Calculated properties

theta-Al2O3, Mg-vacancy pair (Mg_Al–V_O), charge 0, spin 1/2, on the O site with 3 Al at a mean 1.83 Å and the Al site with 6 O at a mean 1.93 Å, about C1 symmetry, nucleus: O with 3 Al at 1.74 to 1.89 Å, 1.74 Å from the atom with the most spin, the higher in isotropic coupling's size of 2 such / hybrid DFT (HSE06) (remark: this charge is never the stable one) / ¹⁷O A-tensor eigenvalue of smallest magnitude -25.8 MHz / ¹⁷O A-tensor eigenvalue of intermediate magnitude -26.3 MHz / ¹⁷O A-tensor eigenvalue of largest magnitude -45.6 MHz / core-polarization contribution to the ¹⁷O isotropic hyperfine coupling constant 4.62 MHz
hafnon (HfSiO4), F-Ti pair (F_O–Ti_Hf), charge -1, spin 1, about Cs symmetry, nucleus: O with 1 Si at 1.61 Å, 1 Hf at 2.13 Å and 1 Ti at 2.26 Å, 2.26 Å from the atom with the most spin / hybrid DFT (HSE06) / ¹⁷O A-tensor eigenvalue of smallest magnitude 3.59 MHz / ¹⁷O A-tensor eigenvalue of intermediate magnitude 3.61 MHz / ¹⁷O A-tensor eigenvalue of largest magnitude 4.09 MHz / core-polarization contribution to the ¹⁷O isotropic hyperfine coupling constant -0.12 MHz
monoclinic HfO2 [P21/c], Nb-F pair (Nb_Hf–F_i), charge -1, spin 1/2, about C1 symmetry, nucleus: O with 1 Nb at 2.04 Å, 2 Hf at 2.09 to 2.15 Å and 1 F at 2.26 Å, 2.04 Å from the atom with the most spin / hybrid DFT (HSE06) / ¹⁷O A-tensor eigenvalue of smallest magnitude 4.83 MHz / ¹⁷O A-tensor eigenvalue of intermediate magnitude 5.85 MHz / ¹⁷O A-tensor eigenvalue of largest magnitude -7.52 MHz / core-polarization contribution to the ¹⁷O isotropic hyperfine coupling constant 1.71 MHz
zincite (ZnO), Li-vacancy pair (Li_Zn–V_O), charge 0, spin 1/2, about Cs symmetry, nucleus: O with 4 Zn at 1.94 to 2.00 Å, 3.22 Å from the atom with the most spin, mean of 2 alike / hybrid DFT (HSE06) (remark: this charge is never the stable one) / ¹⁷O A-tensor eigenvalue of smallest magnitude -19.8 MHz / ¹⁷O A-tensor eigenvalue of intermediate magnitude -19.9 MHz / ¹⁷O A-tensor eigenvalue of largest magnitude -34.9 MHz / core-polarization contribution to the ¹⁷O isotropic hyperfine coupling constant 3.76 MHz
HfZrO4 [Pc], La-Si pair (La_Hf–Si_Hf), polar orthorhombic phase, Hf and Zr in alternate (001) planes, charge 0, spin 1/2, about C1 symmetry, nucleus: O with 2 Hf at 2.07 to 2.12 Å and 1 Zr at 2.14 Å, 2.55 Å from the atom with the most spin / hybrid DFT (HSE06) (remark: a lower, rearranged state exists) / ¹⁷O A-tensor eigenvalue of smallest magnitude -0.75 MHz / ¹⁷O A-tensor eigenvalue of intermediate magnitude -0.97 MHz / ¹⁷O A-tensor eigenvalue of largest magnitude -27.2 MHz / core-polarization contribution to the ¹⁷O isotropic hyperfine coupling constant 7.30 MHz
rutile GeO2 [P42/mnm], Tc on Ge's site, charge -1, spin 1, about D2h symmetry, nucleus: O with 2 Ge at 1.83 to 1.85 Å and 1 Tc at 2.01 Å, 2.01 Å from the atom with the most spin, mean of 4 alike / hybrid DFT (HSE06) / ¹⁷O A-tensor eigenvalue of smallest magnitude 3.34 MHz / ¹⁷O A-tensor eigenvalue of intermediate magnitude 4.06 MHz / ¹⁷O A-tensor eigenvalue of largest magnitude -8.53 MHz / core-polarization contribution to the ¹⁷O isotropic hyperfine coupling constant 2.74 MHz
cubic Y2O3 [Ia-3], Sc on Y's site, charge +1, spin 1/2, on the Y site with 6 O at a mean 2.28 Å, about C1 symmetry, nucleus: O with 4 Y at 2.23 to 2.35 Å, 2.98 Å from the atom with the most spin / hybrid DFT (HSE06) / ¹⁷O A-tensor eigenvalue of smallest magnitude 1.83 MHz / ¹⁷O A-tensor eigenvalue of intermediate magnitude 1.89 MHz / ¹⁷O A-tensor eigenvalue of largest magnitude -12.6 MHz / core-polarization contribution to the ¹⁷O isotropic hyperfine coupling constant 3.99 MHz
monoclinic ZrO2, Pd-on-Zr substitution (Pd_Zr), charge -1, spin 1/2, about C1 symmetry, nucleus: O with 1 Pd at 1.97 Å and 2 Zr at 2.06 to 2.09 Å, 1.97 Å from the atom with the most spin / hybrid DFT (HSE06) / ¹⁷O A-tensor eigenvalue of smallest magnitude -5.98 MHz / ¹⁷O A-tensor eigenvalue of intermediate magnitude -6.23 MHz / ¹⁷O A-tensor eigenvalue of largest magnitude -17.2 MHz / core-polarization contribution to the ¹⁷O isotropic hyperfine coupling constant 2.23 MHz
β-Ga2O3 [C2/m], Fe-Mg pair (Fe_Ga–Mg_Ga), charge 0, spin 2, on the Ga site with 6 O at a mean 2.00 Å and the Ga site with 6 O at a mean 2.00 Å, about C1 symmetry, nucleus: O with 3 Ga at 1.86 to 2.07 Å and 1 Fe at 2.10 Å, 2.1 Å from the atom with the most spin / hybrid DFT (HSE06) / ¹⁷O A-tensor eigenvalue of smallest magnitude -8.64 MHz / ¹⁷O A-tensor eigenvalue of intermediate magnitude -8.90 MHz / ¹⁷O A-tensor eigenvalue of largest magnitude -22.1 MHz / core-polarization contribution to the ¹⁷O isotropic hyperfine coupling constant 3.32 MHz
tetragonal SrTiO3, F-Mg pair (F_O–Mg_Ti), charge 0, spin 1/2, on the O site with 4 Sr and 2 Ti at a mean 2.49 Å, about C1 symmetry, nucleus: O with 1 Ti at 1.84 Å, 1 Mg at 2.01 Å and 4 Sr at 2.72 to 2.85 Å, 2.78 Å from the atom with the most spin / hybrid DFT (HSE06) (remark: this charge is never the stable one; some of the distortion may be the host's own) / ¹⁷O A-tensor eigenvalue of smallest magnitude -0.91 MHz / ¹⁷O A-tensor eigenvalue of intermediate magnitude -1.10 MHz / ¹⁷O A-tensor eigenvalue of largest magnitude -26.3 MHz / core-polarization contribution to the ¹⁷O isotropic hyperfine coupling constant 7.15 MHz
B1 MgO, Ga-H pair (Ga_Mg–H_i), charge -1, spin 1/2, about C3v symmetry, nucleus: O with 5 Mg at 1.94 to 2.24 Å and 1 H at 2.08 Å, 2.29 Å from the atom with the most spin, mean of 3 alike / hybrid DFT (HSE06) (remark: this charge is never the stable one) / ¹⁷O A-tensor eigenvalue of smallest magnitude -7.70 MHz / ¹⁷O A-tensor eigenvalue of intermediate magnitude -7.95 MHz / ¹⁷O A-tensor eigenvalue of largest magnitude -23.6 MHz / core-polarization contribution to the ¹⁷O isotropic hyperfine coupling constant 3.48 MHz
α-quartz SiO2 [P3221], Zr-K pair (Zr_Si–K_i), charge 0, spin 1/2, about C1 symmetry, nucleus: O with 1 Si at 1.58 Å, 1 Zr at 2.02 Å and 1 K at 2.58 Å, 2.02 Å from the atom with the most spin / hybrid DFT (HSE06) (remark: this charge is never the stable one) / ¹⁷O A-tensor eigenvalue of smallest magnitude -4.16 MHz / ¹⁷O A-tensor eigenvalue of intermediate magnitude -5.83 MHz / ¹⁷O A-tensor eigenvalue of largest magnitude -11.2 MHz / core-polarization contribution to the ¹⁷O isotropic hyperfine coupling constant 0.74 MHz
orthorhombic Si2N2O [Cmc21], B-N pair (B_Si–N_O), charge +1, spin 1/2, about C1 symmetry, nucleus: O with 2 Si at 1.60 to 1.64 Å, 4.02 Å from the atom with the most spin / hybrid DFT (HSE06) / ¹⁷O A-tensor eigenvalue of smallest magnitude 0.56 MHz / ¹⁷O A-tensor eigenvalue of intermediate magnitude 0.70 MHz / ¹⁷O A-tensor eigenvalue of largest magnitude -3.09 MHz / core-polarization contribution to the ¹⁷O isotropic hyperfine coupling constant 0.92 MHz
bixbyite In2O3, C-Ga pair (C_O–Ga_In), charge +3, spin 1/2, on the In site with 6 O at a mean 2.19 Å, about C1 symmetry, nucleus: O with 4 In at 2.13 to 2.34 Å, 2.13 Å from the atom with the most spin / hybrid DFT (HSE06) (remark: probably depends on the cell's size) / ¹⁷O A-tensor eigenvalue of smallest magnitude -73.2 MHz / ¹⁷O A-tensor eigenvalue of intermediate magnitude -74.0 MHz / ¹⁷O A-tensor eigenvalue of largest magnitude -84.5 MHz / core-polarization contribution to the ¹⁷O isotropic hyperfine coupling constant 0.80 MHz
tetragonal ZrSiO4 [I41/amd], vacancy-H pair (V_O–H_i), charge -2, spin 1/2, about C1 symmetry, nucleus: O with 1 Si at 1.62 Å and 2 Zr at 2.19 to 2.21 Å, 3.71 Å from the atom with the most spin / hybrid DFT (HSE06) / ¹⁷O A-tensor eigenvalue of smallest magnitude -4.19 MHz / ¹⁷O A-tensor eigenvalue of intermediate magnitude -4.40 MHz / ¹⁷O A-tensor eigenvalue of largest magnitude -10.8 MHz / core-polarization contribution to the ¹⁷O isotropic hyperfine coupling constant 1.27 MHz